1. AlN with an amorphous structure, reaction Al-N + HF → Al-F + H-N of one molecule with one Al-N bond, for one 1.9 Å bond chosen as representative, with 4 N around the Al under attack and 4 Al around the leaving N, at 112°, 116° and 121° to the bond: r2SCAN+rVV10 (remark: this method missed its lab check on reaction energies; a learned potential made the glass; other bonds change too; the search is unsure in glasses with a metal; the molecule falls apart with no barrier; the attacked bond doesn't fully break) reaction energy relative to the gas-phase molecule and the pristine glass (negative = exothermic) 0.24 eV
2. bare NiSi(010), in the setting Pnma, whose b is the shortest axis, intact adsorbed SiMeCl3, coverage 0.89 per nm²: r2SCAN on r2SCAN+rVV10 geometries (remark: the thin slab distorts; the surface is metastable, as it has a lower form; at best metastable, as a reacted form is lower) work function of the adsorbate-covered surface 4.48 eV
3. isolated neutral He–Cr diatomic system, lowest electronic state found, relative to the separated-atom limit: scalar-relativistic r2SCAN (remark: not checked against measurements) interatomic potential energy U(r) at r = 0.6 Å 75.97 eV, interatomic potential energy U(r) at r = 0.7 Å 47.88 eV, interatomic potential energy U(r) at r = 0.8 Å 30.71 eV, interatomic potential energy U(r) at r = 0.9 Å 19.78 eV, interatomic potential energy U(r) at r = 1 Å 12.76 eV, interatomic potential energy U(r) at r = 1.1 Å 8.326 eV
4. amorphous SiO2 with 4.1 OH per nm², reaction APTES → C9H22NO3Si* + H* (by N-H scission, opening one of the surface's Si-O bonds; APTES = (3-aminopropyl)triethoxysilane), 1.45 nm² cell, gas at 10 Pa: transition-state theory on ωB97M-V//r2SCAN+rVV10 (remark: r2SCAN+rVV10 missed its lab check on sticking probabilities; a lower path may exist; one patch of a glass that a learned potential made; the slab has a lower form; with estimated vibrations) lg(k/s⁻¹) for the reaction starting from the adsorbed state, 250 °C 0.7
5. amorphous mixed oxide of indium, gallium and zinc in the atomic proportions 3:1:2, O atom (bonded to 2 In, 1 Ga and 1 Zn at 1.85 to 2.27 Å), quenched, defect-free, sample ID 1: r2SCAN (remark: such values missed their lab check; a learned potential made the glass) ¹⁷O quadrupole coupling C_Q (eQV_zz/h) 3.12 MHz, EFG asymmetry parameter η 0.83
6. zinc-blende GaSb [F-43m], Ge on Ga's site, charge +1, no free-carrier scattering, 1e20 defects/cm³: PBEsol (partly with r2SCAN force constants) + T-matrix and Boltzmann transport (remark: the same calculation in r2SCAN missed its lab check on dopants that give free carriers; the defect's scattering is probably a little low; the change in the bonds probably reaches beyond the atoms calculated; the host's gap nearly or wholly closes in this functional) mean phonon-defect scattering rate τ⁻¹ at 0.5 THz from the force-constant perturbation VK alone 0.0031 ns⁻¹, mean phonon-defect scattering rate τ⁻¹ at 1 THz from the force-constant perturbation VK alone 0.088 ns⁻¹, mean phonon-defect scattering rate τ⁻¹ at 1.5 THz from the force-constant perturbation VK alone 7.1 ns⁻¹, mean phonon-defect scattering rate τ⁻¹ at 2 THz from the force-constant perturbation VK alone 4.9 ns⁻¹, mean phonon-defect scattering rate τ⁻¹ at 3 THz from the force-constant perturbation VK alone 0.68 ns⁻¹
7. rutile-type ZnF2: r2SCAN+rVV10//rev-vdW-DF2 (remark: not checked against measurements) harmonic-phonon reaction enthalpy for formation from solid Zn and F2 gas (298 K, 1 bar) -2.615 eV per atom
8. gas-phase reaction CrBr4 → CrBr3 + Br: a collision-limit estimate on ωB97M(2)//PBE0-D3(BJ) (remark: not checked against measurements) upper-bound log10 k(p→∞) at 200 °C, with k in s⁻¹ -8.2, upper-bound log10 k(p→∞) at 300 °C, with k in s⁻¹ -3.7, upper-bound log10 k(p→∞) at 400 °C, with k in s⁻¹ -0.6